r2SCAN predicts that tetragonal ZrO2 (+4.5% shear strain between [100] and [001]) has a mean nearest-neighbor separation of 2.071 angstrom, a shortest center-to-vertex distance in the O coordination polyhedron of 2.068 angstrom and a distance from O to its farthest first-shell neighbor of 2.081 angstrom.